Calculated properties

C<sub>2</sub>H<sub>2</sub>(ads) on clean Cu(111), coverage 1.14 per nm², intact by r2SCAN+rVV10 (remark: this method missed its lab check) => binding energy to the surface (negative if bound) -1.85 eV
SiH<sub>3</sub>Cl* on Co/Si-terminated CoSi<sub>2</sub>(110) by optB88-vdW//rev-vdW-DF2 (remark: the same calculation in rev-vdW-DF2 missed its lab check; some starts fell apart, so it may be short-lived) => ΔE<sub>ads</sub> (negative for stable adsorption) -0.49 eV, E<sub>f</sub> [SiH<sub>4</sub>(g)/HCl(g)/H<sub>2</sub>(g) reference] -1.27 eV
GaMe3 adsorbed on bare Si(100), with buckled dimers (p(2×2)), coverage 0.85 per nm², intact by RPA@PBEsol//r2SCAN+rVV10 (remark: not checked against measurements; at best metastable, as a reacted form is lower in r2SCAN+rVV10) => binding energy to the surface (negative if bound) -0.38 eV
EtNH2 adsorbed on α-cristobalite SiO2(101) with 2.4 OSiMe3 and 2.4 OH per nm², coverage 0.61 per nm², intact by rev-vdW-DF2//r2SCAN+rVV10 (remark: not checked against measurements; distant slab atoms move, so it may depend on the cell's size; one of several forms of this termination) => binding energy to the surface (negative if bound) -0.83 eV
acetic acid adsorbed on amorphous Si3N4 with 4.3 NH2 and 4.3 NH per nm², coverage 0.86 per nm², intact by RPA+rSE@PBEsol//r2SCAN+rVV10 (remark: not checked against measurements; one small patch, and a learned potential made the glass; the surface is metastable, as it has a lower form) => binding energy to the surface (negative if bound) -0.94 eV
butanal adsorbed on hydroxylated α-Al2O3(0001), with 15.3 bridging OH per nm², coverage 0.73 per nm², intact by ωB97M-V//r2SCAN+rVV10 (remark: not checked against measurements) => binding energy to the surface (negative if bound) -0.73 eV
NH3 adsorbed on Mo(110) precovered with 5.3 Cl per nm², 1.12 nm² cell by rev-vdW-DF2 (remark: this method missed its lab check on clean surfaces) => ΔE<sub>ads</sub> (negative for stable adsorption) -0.93 eV, ΔE<sub>ads</sub> relative to the clean surface (positive = weaker adsorption) 0.19 eV
MeOH adsorbed on bare Ni(111), coverage 1.20 per nm², intact by vdW-DF2 (remark: the same calculation in r2SCAN+rVV10 missed its lab check) => binding energy to the surface (negative if bound) -0.46 eV
adsorbed BCl<sub>3</sub> on an isolated S-deficient MoS<sub>2</sub> monolayer, one out of every 16 upper-face S atoms being absent, coverage 0.72 per nm², intact by HSE06-D3//r2SCAN+rVV10 (remark: not checked against measurements) => binding energy to the surface (negative if bound) -0.58 eV
SiH<sub>2</sub>I<sub>2</sub> on H-covered Ru(0001) (θ_H = 1 ML, fcc hollows), coverage 0.99 per nm², intact by r2SCAN+rVV10 (remark: not checked against measurements) => binding energy to the surface (negative if bound) -0.52 eV
atomic O on unsupported 1L WS<sub>2</sub>, coverage 0.72 per nm² by HSE06-D3//r2SCAN+rVV10 (remark: not checked against measurements) => binding energy to the surface (negative if bound) -3.06 eV, ΔE<sub>ads</sub> relative to ½ O<sub>2</sub>(g) -0.34 eV
atomic F adsorbate on non-crystalline InGaZnO<sub>4</sub> with 6.9 OH per nm², coverage 0.86 per nm² by RPBE-D3//r2SCAN+rVV10 (remark: not checked against measurements; one small patch, and a learned potential made the glass; the surface is metastable, as it has a lower form) => binding energy to the surface (negative if bound) -2.16 eV, ΔE<sub>ads</sub> relative to ½ F<sub>2</sub>(g) -1.18 eV
SiH3Br adsorbed on Si-terminated ZrSi2(021) (axes c < a < b) by optB88-vdW//rev-vdW-DF2 (remark: the same calculation in rev-vdW-DF2 missed its lab check) => ΔE<sub>ads</sub> (negative for stable adsorption) -0.55 eV, E<sub>f</sub> [SiH<sub>4</sub>(g)/HBr(g)/H<sub>2</sub>(g) reference] -1.31 eV
AlCl3 adsorbed on bare AlN(10-10), coverage 1.08 per nm², intact by RPBE-D3//r2SCAN+rVV10 (remark: not checked against measurements; counts from the monomer, though the vapour can be largely dimers; at best metastable, as a reacted form is lower in r2SCAN+rVV10) => binding energy to the surface (negative if bound) -3.90 eV
SiI<sub>3</sub>CH<sub>3</sub>/PtSi(011), Si-terminated, axes b < a < c by rev-vdW-DF2 (remark: this method missed its lab check) => ΔE<sub>ads</sub> (negative for stable adsorption) -0.69 eV, formation energy with CH<sub>4</sub>(g), SiH<sub>4</sub>(g), HI(g) and H<sub>2</sub>(g) as reference species -2.64 eV
SiMe3Cl adsorbed on Ge(100)-(2×1), with one H on each dimer atom, coverage 0.78 per nm², intact by rev-vdW-DF2//r2SCAN+rVV10 (remark: not checked against measurements) => binding energy to the surface (negative if bound) -0.30 eV